Formula	Symmetry	Case	Method	Remark	Surface energy [J/m2]
ZnInPS	R3m	(11-20)-oriented surface, 8.0 Å thick	HISS	doubtful: it includes the strain energy of another functional's geometry	0.58
Cu<sub>2</sub>Zn<sub>3</sub>	Fdd2	(100)-oriented surface, 6.5 Å thick	PET-OMAD-S (machine-learned potential)	doubtful: the cells may differ in a second way, such as a distortion that only some of them made, so their differences needn't come from the stated change	1.06
Ti<sub>3</sub>TaW<sub>4</sub>	Cmm2	(100)-oriented surface, 6.3 Å thick	optB88-vdW	doubtful: it includes the strain energy of another functional's geometry	3.03
CaRhSi	P4/nmm	(100)-oriented surface, 6.1 Å thick	rev-vdW-DF2	doubtful: it includes the strain energy of another functional's geometry	1.37
TaCoNi<sub>2</sub>	I-4m2	(100)-oriented surface, 7.2 Å thick	SevenNet-l3i5 (machine-learned potential)	-	2.14
Zr<sub>2</sub>NiCu	P2<sub>1</sub>/m	(010)-oriented surface, 8.3 Å thick	r2SCAN meta-GGA	-	1.98
CoCu5Sn6	R-3	(11-20) surface, 3.5 Å film	DFT (PBEsol)	-	0.92
Zr3IrNi2Zn3	P-62m	(10-10) surface, 12.2 Å film	HSE06 hybrid DFT	doubtful: it includes the strain energy of another functional's geometry	2.00